Computed values

## tetragonal Zr2Pt2AlBi (space group #122)
GGA-PBEsol results
compression modulus: 137 GPa

## orthorhombic Ti5Pd (space group #65)
EAM (force field) results
compression modulus: 126 GPa

## V3CrMoAl (space group I4/mmm)
SevenNet-l3i5 (machine-learned potential) results
compression modulus: 209 GPa

## BaLaS2F (space group P4/nmm)
PET-MAD-S 1.6 (machine-learned potential) results
compression modulus: 51 GPa